| compound | symmetry | system | functional | result |
|---|---|---|---|---|
| V3Bi2Cs3O12 | Cc | temperature: 300 | Boltzmann equation in r2SCAN | average lattice thermal conductivity at 300 K (r2SCAN) 0.66 W/m-K; smallest principal value of the lattice thermal conductivity tensor at 300 K from the Boltzmann transport equation with r²SCAN 0.54 W/m-K; r2SCAN Boltzmann-transport lattice thermal conductivity anisotropy (highest/lowest direction) at 300 K 1.53; mean relative spectral width of the phonon modes at 300 K from Boltzmann transport theory at the r²SCAN level 5.01 %; ratio of coherence conductivity κc to total lattice thermal conductivity κL at 300 K (BTE with the r2SCAN functional) 50.53 % |
| Ru7LiN | Cmc21 | - | r²SCAN | net spin moment 0.00 μB per atom |
| NbTaAl2Sr2O10 | P2/c | - | r²SCAN | cell volume per atom 13.3 A^3/atom |
| W4V | R-3m | - | r²SCAN | formation enthalpy -0.08 eV per atom |
| RuTcY | Imma | - | r²SCAN | incompressibility 175 GPa |
| Ti2SiC3 | R3m | - | r²SCAN | incompressibility 237 GPa |
| BaReOs3Si4 | P1 | - | r²SCAN | net spin moment 0.00 μB per atom |
| SnCuSc | F-43m | - | r²SCAN | formation enthalpy -0.61 eV per atom |
| Al4GaAs5 | P21 | temperature: 300 | r²SCAN | largest principal value of the r2SCAN BTE lattice thermal conductivity tensor at 300 K 40.59 W/m-K; Tr(κL)/3 of the isotopically pure material at 300 K (BTE, r2SCAN functional) 38.74 W/m-K; τ_4ph⁻¹/τ_tot⁻¹ for heat-carrying modes (r2SCAN-BTE, T = 300 K) 9.0 %; phonon mean free path at which the normalized cumulative κL reaches 0.5 (BTE with r2SCAN, T = 300 K) 388.3 nm; κ_lat along the a axis at 300 K from the phonon Boltzmann equation in r2SCAN 37.98 W/m-K; b-axis κl at T = 300 K obtained by solving the BTE with the r²SCAN functional 40.59 W/m-K |
| CoSrN | P4/mmm | - | HSE06 | theoretical lowest direct bandgap 0.82 eV |
| FeLuNaH6 | F-43m | temperature: 300 | Boltzmann equation in PET-MAD, on a structure that the potential relaxed and DFT didn't | average lattice thermal conductivity at 300 K from the Boltzmann transport equation with a machine-learned potential 10.88 W/m-K; maximum directional lattice thermal conductivity κ_lat at T = 300 K (BTE with MLIP force constants) 10.88 W/m-K; lowest principal lattice thermal conductivity (LTC) at 300 K from a phonon BTE calculation with a machine learning potential (MLP) 10.88 W/m-K; lattice thermal conductivity anisotropy ratio κ_max/κ_min at 300 K (BTE, machine-learned potential) 1.00; average isotopically pure lattice thermal conductivity at 300 K (BTE, machine-learning potential) 10.92 W/m-K; avg. phonon linewidth/frequency (300 K, BTE, ML potential) 1.60 % |
| PtPbO3 | R-3 | - | r2SCAN+rVV10 | theoretical electronic band gap 1.77 eV |
| spinel Rh2MgO4 | - | temperature: 300, mass of: Rh, mass: 58.9 | Boltzmann equation in r2SCAN, with Rh's mass set to 58.9 | relative coherence contribution to the lattice thermal conductivity at 300 K (BTE, r2SCAN, one element's mass changed) 1.24 %; Γ_4ph/Γ_total of heat-carrying phonons at 300 K (r2SCAN, BTE, mass of one element changed) 2.8 %; phonon mean free path at 50% cumulative lattice thermal conductivity at 300 K (BTE, r2SCAN, one element's mass changed) 148.1 nm; BTE-calculated LTC along the a axis at 300 K using r2SCAN with one element assigned a different mass 58.93 W/m-K; b-axis lattice thermal conductivity at 300 K (BTE, r2SCAN) with the atomic mass of one element changed 58.93 W/m-K; κL along c at 300 K (r2SCAN BTE, mass of one atomic species changed) 58.93 W/m-K |
| InAl4N5 | P21 | - | HSE06 | net spin moment 0.00 μB per atom |
| Sc3BN | R-3m | - | linear response in PBEsol | electron-phonon coupling strength 0.30 |
| chalcopyrite MgGeSb2 | - | - | r²SCAN | incompressibility 45 GPa |
| MgLaAsO | P4/nmm | - | HSE06 | formation enthalpy -2.16 eV per atom |
| CdHgAsBr | Pmma | - | r2SCAN+rVV10 | density ρ 6.38 g/cm³; signed distance to the hull of all other phases (positive above) 27 meV per atom; cohesive energy (E_coh) 2.07 eV per atom |
| Ti9Sc8ZnN18 | C2/m | (100) slab | r²SCAN | E_vac − EF 2.55 eV |
| ZnMg7O8 | Fm-3m | (311) slab | r²SCAN | surface energy σ 2.08 J m⁻² |
| CuMg2O3 | Immm | - | r2SCAN+U | maximum magnetic moment on an individual atom 0.68 μ_B; saturation magnetic polarisation Js 0.00 T; energy advantage of parallel spin alignment over the best alternative arrangement -113 meV per magnetic atom |
| MoWO6 | R3 | temperature: 300, mass of: W, mass: 96.0 | Boltzmann equation in r2SCAN, with W's mass set to 96 | relative coherence contribution to the lattice thermal conductivity at 300 K (BTE, r2SCAN, one element's mass changed) 16.05 %; Γ_4ph/Γ_total of heat-carrying phonons at 300 K (r2SCAN, BTE, mass of one element changed) 7.6 %; phonon mean free path at 50% cumulative lattice thermal conductivity at 300 K (BTE, r2SCAN, one element's mass changed) 11.6 nm; BTE-calculated LTC along the a axis at 300 K using r2SCAN with one element assigned a different mass 4.62 W/m-K; b-axis lattice thermal conductivity at 300 K (BTE, r2SCAN) with the atomic mass of one element changed 4.62 W/m-K; κL along c at 300 K (r2SCAN BTE, mass of one atomic species changed) 4.85 W/m-K |
| Si6AsH3 | Cmc21 | - | HSEsol | εs 9.6 |
| Rh3Pt3Co4Mg3Cu13O26 | R3 | - | r2SCAN+U | incompressibility 171 GPa |